As measured, Nd2Fe17N3 (R-3m) has a saturation magnetisation of 1.6 T (Th2Zn17 type, nitrogen content slightly below 3). At the r²SCAN level, Nd2Fe17N3 [R-3m] (remark: 4f moments left out) shows a maximum magnetic moment on an individual atom of 3.02 Bohr magnetons, a saturation magnetic polarisation Js of 1.86 T, a magnitude of the spin polarisation of the Fermi-level density of states of 3 % and a FM stabilisation energy against the most favourable competing order of 155 meV per magnetic atom.